Computed values

[PBEsol] HfMoO4 (I41/amd), Sb substituting for Mo, 1 in 4: substitution energy = 1.5 eV
[r2SCAN+rVV10+SOC] CuBa₂O₃ (#71), Ta atom occupying a Cu lattice site, 1 in 5 (remark: doubtful: it includes the strain energy of another functional's geometry): substitution energy = -3.8 eV